Relaxed structures from a DFT study of an adatom of Ni on free-standing monolayer WSe2 (2H) under 2% biaxial compression

They can include metastable forms and reference structures, such as a clean host or a free molecule. Learned potentials proposed many of the starting structures, and made any amorphous part.

A slab (NiSe72W36, charge -1, net moment 1 μB), relaxed in HSE06:
109
Lattice="19.3288 0 0 -9.6644 16.7392 0 0 0 19" pbc="T T F"
Se 0.001 1.826 7.341
Se 3.212 1.854 7.299
Se 6.436 1.863 7.281
Se 9.665 1.861 7.268
Se 12.894 1.863 7.281
Se 16.118 1.854 7.299
Se -1.606 4.634 7.296
Se 1.607 4.634 7.296
Se 4.831 4.642 7.281
Se 14.498 4.642 7.281
Se 8.055 4.65 7.267
Se 11.275 4.65 7.267
Se -3.22 7.438 7.273
Se 0 7.432 7.274
Se 3.22 7.437 7.273
Se 6.444 7.438 7.268
Se 9.664 7.438 7.267
Se 12.885 7.439 7.268
Se -4.834 10.232 7.273
Se -1.61 10.23 7.267
Se 1.61 10.23 7.267
Se 4.833 10.231 7.273
Se 8.06 10.234 7.28
Se 11.269 10.234 7.28
Se -6.455 13.031 7.296
Se -3.228 13.023 7.274
Se 0 13.019 7.267
Se 3.228 13.023 7.274
Se 6.455 13.03 7.296
Se 9.664 13.03 7.299
Se -8.083 15.826 7.341
Se -4.848 15.814 7.296
Se -1.613 15.81 7.273
Se 1.614 15.81 7.273
Se 4.849 15.814 7.296
Se 8.083 15.826 7.341
W 3.22 0.011 8.999
W 6.449 0.002 8.964
W 9.665 0.001 8.955
W 12.88 0.002 8.964
W 16.109 0.01 8.999
W 1.62 2.783 8.998
W 4.833 2.79 8.975
W 8.058 2.794 8.957
W 11.273 2.794 8.957
W 14.497 2.79 8.975
W 17.71 2.784 8.998
W 0 5.582 8.973
W 3.227 5.583 8.964
W 6.449 5.58 8.957
W 9.665 5.579 8.954
W 12.881 5.581 8.957
W 16.103 5.584 8.964
W -4.833 8.37 8.955
W -1.608 8.373 8.957
W 1.609 8.373 8.957
W 4.833 8.369 8.955
W 8.056 8.364 8.957
W 11.273 8.364 8.957
W -3.218 11.16 8.957
W 0 11.16 8.954
W 3.217 11.16 8.957
W 6.442 11.152 8.964
W 9.664 11.159 8.975
W 12.887 11.153 8.964
W -4.831 13.948 8.974
W -1.609 13.946 8.957
W 1.609 13.946 8.957
W 4.831 13.948 8.974
W 8.064 13.944 8.998
W 11.265 13.944 8.998
W 0 -0.001 9.06
Se 6.453 1.864 10.649
Se 9.665 1.861 10.644
Se 12.878 1.863 10.649
Se 4.84 4.656 10.649
Se 8.058 4.652 10.645
Se 11.271 4.652 10.644
Se 14.489 4.656 10.649
Se -3.223 7.447 10.643
Se 0 7.449 10.65
Se 3.223 7.447 10.643
Se 6.444 7.439 10.644
Se 9.664 7.434 10.644
Se 12.885 7.439 10.644
Se -4.827 10.225 10.643
Se -1.608 10.231 10.644
Se 1.607 10.231 10.644
Se 4.826 10.224 10.643
Se 8.052 10.219 10.649
Se 11.276 10.22 10.649
Se 0 13.016 10.644
Se 3.214 13.015 10.65
Se -1.603 15.807 10.643
Se 1.604 15.807 10.643
Se 3.234 1.867 10.69
Se 16.096 1.867 10.689
Se -1.621 4.671 10.659
Se 1.621 4.671 10.659
Se -6.43 13 10.66
Se -3.214 13.015 10.65
Se 6.43 12.999 10.659
Se 9.664 13.005 10.689
Se -4.809 15.808 10.659
Se 4.809 15.807 10.66
Se 0 1.969 10.756
Se -7.96 15.754 10.756
Se 7.96 15.754 10.757
Ni 0 0 11.733

A slab (NiSe72W36, charge -2), relaxed in r2SCAN+rVV10:
109
Lattice="19.3992 0 0 -9.6996 16.8002 0 0 0 19" pbc="T T F"
Se 3.201 1.856 7.639
Se 6.457 1.857 7.582
Se 9.709 1.855 7.578
Se 12.97 1.865 7.642
Se 16.147 1.879 7.576
Se 14.571 4.638 7.642
Se 1.611 4.659 7.634
Se 4.841 4.664 7.583
Se 8.082 4.664 7.561
Se 11.321 4.665 7.56
Se -3.216 7.438 7.609
Se -0.005 7.447 7.615
Se 3.227 7.466 7.593
Se 6.461 7.471 7.565
Se 9.703 7.471 7.561
Se 12.949 7.466 7.578
Se -4.84 10.269 7.593
Se -1.609 10.258 7.604
Se 1.621 10.266 7.606
Se 4.849 10.275 7.593
Se 8.082 10.277 7.583
Se 11.321 10.282 7.582
Se -6.475 13.084 7.615
Se -3.234 13.069 7.596
Se 0.013 13.067 7.604
Se 3.249 13.083 7.615
Se 6.471 13.077 7.634
Se 9.694 13.102 7.639
Se -4.868 15.868 7.615
Se -1.612 15.86 7.593
Se 1.651 15.868 7.609
Se -1.602 4.6 7.703
Se -8.129 15.894 7.688
Se 4.916 15.89 7.703
Se -0.054 1.862 7.806
Se 8.061 15.917 7.807
W 9.701 5.601 9.247
W 6.472 -0.001 9.282
W 4.859 2.801 9.283
W 8.083 2.799 9.256
W 11.296 2.824 9.271
W -3.23 5.605 9.328
W 0.042 5.616 9.339
W 3.247 5.608 9.291
W 6.473 5.606 9.256
W 12.903 5.608 9.271
W -4.838 8.396 9.28
W -1.617 8.395 9.301
W 1.614 8.399 9.295
W 4.855 8.398 9.271
W 8.082 8.394 9.255
W 11.319 8.403 9.256
W -6.461 11.197 9.282
W -3.227 11.205 9.286
W 0.004 11.199 9.291
W 3.234 11.205 9.295
W 6.468 11.186 9.291
W 9.705 11.193 9.282
W -8.07 14.004 9.34
W -4.84 13.996 9.299
W -1.616 13.994 9.286
W 1.622 14.005 9.301
W 4.858 13.958 9.339
W -6.462 16.789 9.34
W 0.01 16.794 9.28
W 3.232 16.796 9.328
W 16.17 0.216 9.434
W 17.599 2.691 9.434
W 1.658 2.845 9.358
W 14.616 2.764 9.358
W 8.067 13.943 9.359
W -9.669 16.784 9.477
Se 8.09 4.671 10.94
Se 9.7 7.461 10.94
Se 3.29 1.872 11.014
Se 6.484 1.872 10.96
Se 9.69 1.873 10.955
Se 12.876 1.881 10.99
Se -1.613 4.66 11.028
Se 1.664 4.717 11.024
Se 4.877 4.678 10.966
Se 11.295 4.68 10.959
Se 14.51 4.712 10.99
Se -3.237 7.476 10.996
Se 0.002 7.487 11.009
Se 3.252 7.476 10.975
Se 6.476 7.462 10.95
Se 12.924 7.474 10.955
Se 4.852 10.248 10.975
Se 8.088 10.239 10.966
Se -4.845 10.263 10.969
Se -1.614 10.271 10.98
Se 1.62 10.266 10.98
Se 11.322 10.25 10.959
Se -6.441 13.043 10.995
Se 6.448 13.002 11.025
Se 9.725 13.016 11.014
Se -3.223 13.062 10.982
Se -0.001 13.065 10.98
Se 3.218 13.056 11.009
Se -4.815 15.859 10.995
Se -1.61 15.867 10.969
Se 1.608 15.867 10.996
Se 4.859 15.87 11.028
Se -8.027 15.835 11.087
Se 0.228 1.942 11.256
Se 8.135 15.63 11.259
Ni 17.72 0.968 11.375
Se 15.87 2.04 11.44

A slab (NiSe72W36, charge -2, net moment 2 μB), relaxed in r2SCAN+rVV10:
109
Lattice="19.3992 0 0 -9.6996 16.8002 0 0 0 19" pbc="T T F"
Se 8.086 4.663 7.547
Se 6.464 7.468 7.546
Se 3.213 1.857 7.631
Se 6.462 1.857 7.582
Se 9.706 1.86 7.579
Se 12.955 1.86 7.63
Se 1.6 4.653 7.631
Se 4.843 4.663 7.581
Se 11.321 4.661 7.564
Se 14.57 4.652 7.633
Se -3.218 7.446 7.615
Se -0.008 7.451 7.615
Se 3.224 7.467 7.582
Se 9.701 7.466 7.554
Se 12.947 7.467 7.576
Se -4.839 10.273 7.597
Se -1.61 10.264 7.59
Se 1.612 10.269 7.592
Se 4.846 10.276 7.584
Se 8.084 10.274 7.571
Se 11.324 10.277 7.576
Se -6.476 13.088 7.616
Se -3.233 13.07 7.589
Se 0.005 13.067 7.599
Se 3.249 13.088 7.616
Se 6.472 13.088 7.631
Se 9.698 13.094 7.63
Se -4.87 15.868 7.621
Se -1.613 15.859 7.595
Se 1.644 15.868 7.616
Se 16.19 1.855 7.731
Se -1.613 4.613 7.691
Se -8.128 15.891 7.685
Se 4.901 15.896 7.698
Se 8.089 15.898 7.748
Se -0.035 1.844 7.779
W 6.485 5.61 9.249
W 9.693 5.595 9.246
W 8.075 8.39 9.247
W 3.229 0.001 9.338
W 12.925 0.007 9.334
W 1.652 2.819 9.348
W 4.865 2.8 9.28
W 8.083 2.811 9.257
W 11.302 2.815 9.277
W 14.534 2.806 9.345
W -3.228 5.603 9.334
W 0.009 5.604 9.337
W 3.24 5.611 9.281
W 12.91 5.609 9.274
W -4.845 8.398 9.281
W -1.616 8.412 9.3
W 1.617 8.408 9.286
W 4.86 8.392 9.258
W 11.315 8.398 9.253
W -6.468 11.202 9.281
W -3.214 11.21 9.287
W -0.004 11.196 9.288
W 3.226 11.202 9.286
W 6.472 11.183 9.278
W 9.704 11.181 9.275
W -8.078 14.004 9.336
W -4.837 13.991 9.3
W -1.622 13.992 9.288
W 1.616 13.998 9.301
W 4.855 13.988 9.336
W 8.081 13.975 9.347
W -3.224 16.798 9.285
W 0.003 16.796 9.284
W 16.206 0.038 9.454
W 17.743 2.783 9.462
W 9.69 16.776 9.467
Se 9.692 7.461 10.94
Se 3.297 1.878 11.013
Se 6.486 1.875 10.962
Se 9.685 1.879 10.962
Se 12.87 1.883 11.005
Se 1.66 4.715 11.012
Se 4.877 4.682 10.954
Se 8.088 4.676 10.95
Se 11.29 4.681 10.961
Se 14.507 4.716 11.001
Se -3.239 7.49 10.993
Se 0.008 7.495 10.998
Se 3.251 7.479 10.963
Se 6.477 7.463 10.952
Se 12.919 7.477 10.958
Se 4.852 10.247 10.96
Se 8.086 10.236 10.957
Se 11.32 10.247 10.959
Se -4.846 10.268 10.965
Se -1.611 10.277 10.993
Se 1.616 10.267 10.979
Se -6.447 13.047 10.994
Se 6.449 13.003 11.008
Se 9.723 13.007 11.007
Se -3.221 13.062 10.994
Se -0.007 13.061 10.985
Se 3.221 13.051 10.998
Se -4.822 15.86 10.993
Se -1.613 15.865 10.974
Se 1.598 15.863 10.997
Se -1.616 4.707 11.066
Se -8.043 15.84 11.078
Se 4.83 15.856 11.051
Se 0.214 1.985 11.246
Se 15.95 2.012 11.268
Se 8.113 15.608 11.264
Ni 17.776 0.928 11.454

A slab (NiSe72W36, charge -2), relaxed in r2SCAN+rVV10:
109
Lattice="19.3992 0 0 -9.6996 16.8002 0 0 0 19" pbc="T T F"
Se 0 1.832 7.328
Se 3.216 1.863 7.306
Se 6.461 1.873 7.288
Se 9.7 1.866 7.27
Se 12.94 1.873 7.288
Se 16.184 1.863 7.306
Se -1.612 4.651 7.303
Se 1.613 4.651 7.303
Se 4.851 4.658 7.288
Se 8.085 4.672 7.268
Se 11.315 4.672 7.268
Se 14.55 4.658 7.288
Se -3.229 7.467 7.279
Se 0 7.457 7.277
Se 3.23 7.467 7.28
Se 6.472 7.467 7.269
Se 9.7 7.462 7.26
Se 12.929 7.467 7.27
Se -4.848 10.268 7.28
Se -1.614 10.273 7.27
Se 1.615 10.273 7.27
Se 4.849 10.268 7.279
Se 8.091 10.273 7.286
Se 11.31 10.272 7.286
Se -6.48 13.081 7.305
Se -3.236 13.073 7.28
Se 0 13.063 7.264
Se 3.238 13.073 7.28
Se 6.481 13.081 7.304
Se 9.7 13.077 7.303
Se -8.109 15.889 7.341
Se -4.869 15.873 7.306
Se -1.619 15.868 7.281
Se 1.62 15.868 7.281
Se 4.87 15.873 7.306
Se 8.11 15.889 7.341
W 3.226 0.013 9.012
W 6.471 0.005 8.975
W 9.7 -0.001 8.965
W 12.929 0.005 8.975
W 16.174 0.012 9.012
W -1.606 2.788 9.01
W 1.607 2.787 9.01
W 4.85 2.799 8.984
W 8.092 2.81 8.966
W 11.308 2.81 8.966
W 14.551 2.8 8.984
W 0.001 5.6 8.983
W 3.242 5.606 8.973
W 6.476 5.603 8.966
W 9.7 5.605 8.962
W 12.924 5.603 8.966
W 16.158 5.606 8.973
W -4.85 8.399 8.964
W -1.608 8.409 8.967
W 1.609 8.409 8.966
W 4.852 8.399 8.964
W 8.096 8.39 8.965
W 11.304 8.39 8.965
W -6.463 11.192 8.973
W -3.225 11.202 8.967
W 0.001 11.206 8.964
W 3.227 11.202 8.967
W 6.464 11.192 8.973
W 9.7 11.197 8.982
W -4.849 14 8.985
W -1.604 13.993 8.968
W 1.605 13.992 8.968
W 4.85 14 8.984
W 8.1 14.004 9.008
W 11.3 14.004 9.008
W 0 0.009 9.058
Se 3.239 1.877 10.708
Se 6.478 1.875 10.663
Se 9.7 1.867 10.661
Se 12.923 1.875 10.662
Se 16.162 1.876 10.708
Se -1.626 4.69 10.674
Se 1.627 4.69 10.673
Se 4.861 4.672 10.66
Se 8.089 4.675 10.66
Se 11.311 4.675 10.66
Se 14.539 4.672 10.66
Se -3.231 7.477 10.655
Se 0 7.473 10.666
Se 3.233 7.477 10.655
Se 6.472 7.467 10.66
Se 9.7 7.458 10.667
Se 12.928 7.467 10.66
Se -4.842 10.261 10.655
Se -1.612 10.274 10.661
Se 1.613 10.274 10.661
Se 4.843 10.261 10.655
Se 8.084 10.257 10.66
Se 11.316 10.257 10.66
Se -6.457 13.048 10.67
Se 6.458 13.048 10.671
Se -3.222 13.064 10.666
Se 0.001 13.06 10.669
Se 3.224 13.064 10.665
Se 9.7 13.05 10.707
Se -4.828 15.866 10.673
Se -1.608 15.866 10.656
Se 1.61 15.866 10.656
Se 4.829 15.866 10.673
Se 0.001 1.971 10.797
Se -7.991 15.817 10.786
Se 7.992 15.817 10.786
Ni -9.699 16.798 11.74

A slab (NiSe72W36, charge -2), relaxed in HSE06:
109
Lattice="19.3288 0 0 -9.6644 16.7392 0 0 0 19" pbc="T T F"
Se 8.058 4.652 7.25
Se 0 1.822 7.322
Se 3.209 1.853 7.287
Se 6.436 1.865 7.273
Se 9.665 1.862 7.254
Se 12.894 1.865 7.272
Se 16.121 1.852 7.287
Se -1.605 4.631 7.29
Se 1.607 4.631 7.289
Se 4.833 4.641 7.272
Se 14.496 4.64 7.273
Se 11.271 4.652 7.25
Se -3.219 7.439 7.266
Se 0.001 7.432 7.262
Se 3.221 7.439 7.265
Se 6.446 7.438 7.254
Se 9.665 7.435 7.25
Se 12.884 7.438 7.254
Se -4.832 10.231 7.265
Se -1.606 10.231 7.252
Se 1.607 10.231 7.252
Se 4.833 10.231 7.266
Se 8.064 10.233 7.273
Se 11.268 10.233 7.272
Se -6.456 13.033 7.289
Se -3.227 13.022 7.262
Se 0.001 13.014 7.252
Se 3.228 13.023 7.262
Se 6.457 13.033 7.29
Se 9.665 13.034 7.287
Se -8.086 15.828 7.322
Se -4.851 15.814 7.29
Se -1.611 15.808 7.266
Se 1.613 15.808 7.265
Se 4.851 15.814 7.289
Se 8.087 15.828 7.321
W 9.666 0.001 8.946
W 8.061 2.801 8.947
W 11.269 2.8 8.947
W 6.456 5.58 8.947
W 9.665 5.579 8.943
W 12.873 5.58 8.947
W -4.833 8.369 8.946
W -1.605 8.379 8.948
W 1.606 8.378 8.948
W 4.834 8.368 8.946
W 8.061 8.358 8.947
W 11.27 8.358 8.947
W -3.21 11.159 8.948
W 0.001 11.159 8.945
W 3.211 11.159 8.948
W -1.604 13.939 8.948
W 1.606 13.94 8.948
W 0 0 9.046
W 3.209 0.009 8.99
W 6.45 0.003 8.954
W 12.88 0.003 8.955
W 16.12 0.007 8.99
W 1.612 2.775 8.99
W 4.832 2.79 8.964
W 14.498 2.788 8.965
W 17.718 2.774 8.991
W 0.001 5.581 8.964
W 3.228 5.584 8.955
W 16.102 5.583 8.955
W 6.444 11.152 8.954
W 9.666 11.161 8.964
W 12.887 11.152 8.955
W -4.83 13.947 8.964
W 4.831 13.949 8.964
W 8.068 13.957 8.99
W 11.263 13.955 8.99
Se 6.453 1.867 10.637
Se 9.665 1.863 10.639
Se 12.877 1.866 10.638
Se -1.619 4.668 10.648
Se 1.621 4.668 10.649
Se 4.843 4.654 10.638
Se 8.062 4.654 10.641
Se 11.267 4.654 10.64
Se 14.486 4.654 10.637
Se -3.222 7.448 10.631
Se 0.001 7.449 10.644
Se 3.223 7.448 10.632
Se 6.446 7.438 10.639
Se 9.665 7.43 10.64
Se 12.884 7.438 10.639
Se -4.825 10.224 10.632
Se -1.603 10.233 10.641
Se 1.605 10.233 10.641
Se 4.826 10.224 10.631
Se 8.056 10.218 10.637
Se 11.275 10.218 10.638
Se -6.43 13.002 10.649
Se -3.213 13.014 10.644
Se 0.001 13.011 10.641
Se 3.214 13.015 10.643
Se 6.432 13.002 10.648
Se -4.811 15.807 10.648
Se -1.602 15.806 10.631
Se 1.603 15.806 10.632
Se 4.811 15.807 10.649
Se 3.232 1.866 10.685
Se 16.098 1.865 10.685
Se 9.665 13.008 10.685
Se 0 1.959 10.758
Se -7.967 15.759 10.757
Se 7.968 15.76 10.758
Ni 0.001 -0.001 11.75

A slab (NiSe72W36, charge +1, net moment 1 μB), relaxed in HSE06:
109
Lattice="19.3288 0 0 -9.6644 16.7392 0 0 0 19" pbc="T T F"
Se 9.663 1.86 7.142
Se 8.051 4.648 7.141
Se 11.274 4.648 7.139
Se 14.496 4.645 7.148
Se -3.221 7.438 7.14
Se 0.001 7.433 7.148
Se 3.222 7.437 7.144
Se 6.443 7.437 7.141
Se 9.663 7.438 7.138
Se 12.884 7.438 7.137
Se -4.833 10.23 7.14
Se -1.61 10.23 7.14
Se 1.614 10.23 7.142
Se 4.835 10.231 7.145
Se 11.271 10.231 7.148
Se -3.227 13.024 7.149
Se 0.002 13.022 7.142
Se -1.613 15.811 7.145
Se 1.614 15.811 7.145
Se -0.001 1.846 7.219
Se 3.216 1.856 7.175
Se 6.436 1.861 7.154
Se 12.889 1.86 7.151
Se 16.108 1.857 7.17
Se -1.611 4.643 7.162
Se 1.611 4.64 7.166
Se 4.83 4.643 7.153
Se 8.056 10.231 7.15
Se -6.45 13.022 7.163
Se 3.232 13.025 7.153
Se 6.454 13.026 7.17
Se 9.663 13.021 7.169
Se -8.067 15.815 7.22
Se -4.842 15.815 7.168
Se 4.844 15.816 7.17
Se 8.068 15.818 7.223
W 6.449 0.001 8.84
W 9.664 0.001 8.829
W 12.88 0.003 8.84
W 8.054 2.791 8.831
W 11.272 2.792 8.829
W 14.492 2.793 8.847
W -0.001 5.58 8.846
W 3.226 5.585 8.839
W 6.445 5.579 8.831
W 9.663 5.579 8.825
W 12.882 5.58 8.827
W 16.101 5.586 8.834
W -4.833 8.369 8.824
W -1.612 8.371 8.827
W 1.612 8.371 8.829
W 4.833 8.369 8.829
W 8.054 8.365 8.829
W 11.274 8.365 8.826
W -3.221 11.158 8.827
W 0.001 11.16 8.826
W 3.223 11.159 8.831
W 6.442 11.152 8.839
W 9.665 11.153 8.846
W 12.888 11.151 8.834
W -4.833 13.948 8.847
W -1.609 13.95 8.83
W 1.611 13.951 8.832
W 0.002 0.001 8.914
W 3.236 0.012 8.876
W 16.095 0.021 8.875
W 1.628 2.798 8.874
W 4.833 2.79 8.851
W 17.692 2.8 8.868
W 8.066 13.927 8.874
W 11.27 13.921 8.868
W 4.836 13.951 8.851
Se 6.456 1.862 10.526
Se 9.664 1.861 10.516
Se 12.871 1.865 10.525
Se -1.627 4.682 10.535
Se 1.622 4.681 10.538
Se 4.84 4.66 10.526
Se 8.057 4.652 10.515
Se 11.271 4.652 10.514
Se 14.486 4.663 10.521
Se -3.225 7.449 10.515
Se 3.224 7.449 10.519
Se 6.444 7.439 10.515
Se 9.665 7.435 10.513
Se 12.885 7.439 10.512
Se -0.001 7.451 10.519
Se -4.826 10.221 10.515
Se -1.609 10.23 10.512
Se 1.609 10.231 10.514
Se 4.827 10.222 10.52
Se 8.05 10.213 10.524
Se 11.281 10.213 10.521
Se -6.424 12.989 10.535
Se -3.212 13.013 10.519
Se 0 13.017 10.515
Se 3.214 13.015 10.523
Se 6.429 12.992 10.539
Se -4.8 15.804 10.539
Se -1.601 15.807 10.52
Se 1.602 15.808 10.52
Se 4.802 15.81 10.539
Se 3.241 1.872 10.559
Se 16.082 1.88 10.557
Se -0.011 1.963 10.573
Se 9.668 12.986 10.557
Se -7.973 15.747 10.574
Se 7.977 15.763 10.585
Ni 0.023 0.018 11.863

A slab (NiSe72W36, net moment 2 μB), relaxed in HSE06:
109
Lattice="19.3288 0 0 -9.6644 16.7392 0 0 0 19" pbc="T T F"
Se 6.439 1.86 7.041
Se 9.663 1.86 7.035
Se 12.888 1.86 7.039
Se -1.61 4.64 7.05
Se 4.83 4.646 7.042
Se 8.052 4.649 7.034
Se 11.274 4.649 7.032
Se 14.497 4.647 7.038
Se -3.22 7.438 7.035
Se 0.002 7.433 7.041
Se 3.221 7.437 7.039
Se 6.442 7.439 7.036
Se 9.663 7.44 7.033
Se 12.886 7.44 7.033
Se -4.833 10.231 7.035
Se -1.61 10.23 7.036
Se 1.614 10.23 7.038
Se 4.835 10.232 7.039
Se 8.055 10.231 7.041
Se 11.273 10.231 7.039
Se -6.451 13.025 7.05
Se -3.226 13.023 7.04
Se 0.002 13.021 7.037
Se 3.23 13.024 7.044
Se -1.613 15.81 7.038
Se 1.614 15.81 7.038
Se 0 1.842 7.077
Se 3.216 1.857 7.057
Se 16.109 1.858 7.052
Se 1.611 4.637 7.054
Se 6.456 13.027 7.057
Se 9.664 13.022 7.053
Se -8.069 15.818 7.077
Se -4.843 15.815 7.053
Se 4.845 15.816 7.056
Se 8.071 15.819 7.081
W 3.222 0.007 8.749
W 6.446 0.002 8.728
W 9.665 0.001 8.721
W 12.883 0.003 8.728
W 16.108 0.017 8.749
W 4.835 2.791 8.733
W 8.054 2.791 8.721
W 11.273 2.792 8.72
W 14.492 2.793 8.73
W 17.705 2.787 8.743
W 0 5.578 8.733
W 3.225 5.581 8.729
W 6.444 5.58 8.722
W 9.664 5.579 8.718
W 12.884 5.58 8.719
W 16.104 5.582 8.725
W -4.832 8.369 8.719
W -1.61 8.369 8.722
W 1.612 8.37 8.724
W 4.833 8.37 8.723
W 8.054 8.367 8.722
W 11.275 8.367 8.719
W -3.221 11.159 8.721
W 0.001 11.16 8.721
W 3.223 11.16 8.725
W 6.445 11.155 8.729
W 9.665 11.154 8.731
W 12.886 11.155 8.725
W -4.833 13.95 8.732
W -1.61 13.95 8.723
W 11.267 13.94 8.743
W 1.613 13.95 8.724
W 4.837 13.952 8.737
W 0.003 0.001 8.782
W 1.617 2.785 8.751
W 8.069 13.942 8.75
Se 3.236 1.867 10.438
Se 6.45 1.862 10.413
Se 9.664 1.861 10.407
Se 12.878 1.865 10.412
Se 16.09 1.875 10.437
Se -1.619 4.662 10.418
Se 1.617 4.662 10.421
Se 4.838 4.654 10.414
Se 8.056 4.651 10.406
Se 11.273 4.652 10.405
Se 14.49 4.656 10.41
Se -3.223 7.443 10.407
Se 0 7.444 10.411
Se 3.223 7.443 10.411
Se 6.444 7.439 10.408
Se 9.665 7.437 10.405
Se 12.886 7.439 10.405
Se -4.829 10.226 10.407
Se -1.61 10.23 10.406
Se 1.61 10.23 10.408
Se 4.831 10.226 10.411
Se 8.054 10.22 10.413
Se 11.278 10.22 10.411
Se -6.435 13.006 10.417
Se -3.218 13.017 10.41
Se 0.001 13.019 10.408
Se 3.219 13.018 10.414
Se 6.44 13.007 10.422
Se 9.67 12.998 10.438
Se -4.817 15.807 10.42
Se -1.606 15.809 10.409
Se 1.607 15.81 10.41
Se 4.819 15.813 10.421
Se -0.006 1.909 10.469
Se -8.013 15.78 10.469
Se 8.016 15.789 10.472
Ni 0.022 0.009 11.968

A slab (NiSe72W36, charge +1, net moment 1 μB), relaxed in rev-vdW-DF2:
109
Lattice="19.4298 0 0 -9.7149 16.8267 0 0 0 19" pbc="T T F"
Se 8.093 4.673 7.25
Se 11.334 4.674 7.249
Se 9.715 7.478 7.249
Se 0 1.846 7.339
Se 3.232 1.866 7.288
Se 6.469 1.871 7.263
Se 9.714 1.87 7.251
Se 12.957 1.872 7.262
Se 16.194 1.868 7.282
Se -1.617 4.662 7.28
Se 1.618 4.662 7.28
Se 4.855 4.667 7.263
Se 14.574 4.669 7.261
Se -3.236 7.477 7.251
Se 0.002 7.471 7.259
Se 3.237 7.476 7.253
Se 6.476 7.478 7.252
Se 12.953 7.478 7.25
Se -4.858 10.285 7.251
Se -1.619 10.283 7.252
Se 1.621 10.284 7.253
Se 4.86 10.285 7.254
Se 8.1 10.286 7.262
Se 11.331 10.287 7.261
Se -6.485 13.096 7.279
Se -3.244 13.092 7.258
Se 0.002 13.089 7.253
Se 3.246 13.092 7.26
Se 6.489 13.097 7.283
Se 9.715 13.091 7.283
Se -8.116 15.904 7.339
Se -4.869 15.896 7.279
Se -1.622 15.892 7.253
Se 1.622 15.893 7.254
Se 4.871 15.898 7.283
Se 8.116 15.904 7.339
W 3.251 0.014 9.009
W 6.486 0.002 8.97
W 9.714 0 8.958
W 12.944 0.004 8.97
W 16.184 0.025 9.008
W 1.638 2.808 9.009
W 4.858 2.805 8.983
W 8.097 2.807 8.961
W 11.331 2.808 8.96
W 14.57 2.806 8.981
W 17.786 2.805 9.006
W -3.245 5.618 8.968
W 0.001 5.612 8.98
W 3.245 5.616 8.97
W 6.479 5.61 8.961
W 9.713 5.608 8.956
W 12.95 5.609 8.959
W -4.857 8.414 8.956
W -1.619 8.413 8.96
W 1.62 8.415 8.961
W 4.857 8.413 8.958
W 8.098 8.409 8.96
W 11.333 8.411 8.959
W -6.472 11.207 8.968
W -3.238 11.218 8.96
W 0 11.218 8.958
W 3.24 11.218 8.962
W 6.475 11.208 8.97
W 9.715 11.215 8.981
W -4.854 14.021 8.979
W -1.618 14.023 8.961
W 1.62 14.024 8.962
W 4.855 14.021 8.981
W 8.113 14.004 9.009
W 11.322 14.001 9.006
W 19.428 -0.001 9.057
Se 3.258 1.881 10.715
Se 6.49 1.872 10.677
Se 9.715 1.87 10.666
Se 12.938 1.874 10.676
Se 16.168 1.885 10.717
Se -1.636 4.705 10.687
Se 1.634 4.705 10.69
Se 4.867 4.684 10.677
Se 8.098 4.676 10.667
Se 11.33 4.677 10.666
Se 14.563 4.686 10.675
Se -3.241 7.489 10.67
Se 0 7.491 10.674
Se 3.241 7.488 10.671
Se 6.477 7.478 10.666
Se 9.716 7.474 10.666
Se 12.953 7.479 10.664
Se -4.85 10.275 10.67
Se -1.618 10.284 10.665
Se 1.618 10.285 10.666
Se 4.852 10.276 10.672
Se 8.092 10.267 10.676
Se 11.34 10.269 10.675
Se -6.458 13.058 10.687
Se -3.228 13.082 10.674
Se 0.001 13.086 10.666
Se 3.229 13.082 10.676
Se 6.462 13.059 10.688
Se 9.717 13.06 10.717
Se -4.823 15.889 10.69
Se -1.61 15.889 10.671
Se 1.61 15.891 10.671
Se 4.825 15.893 10.688
Se -0.005 2.005 10.766
Se -7.981 15.82 10.766
Se 7.979 15.825 10.773
Ni -9.713 16.825 11.751
